First-principles data

[TASK on r2SCAN geometries] ZnO (P63mc) with Bi on 6.25% of the Zn sites (2.6×10²¹ cm⁻³), periodic array of neutral dopants, at the undoped r2SCAN lattice, no spin-orbit coupling (remark: not checked against measurements): electron Fermi energy (EF − Ec) with the donors replaced by host atoms and their electrons compensated by jellium = 1.741 eV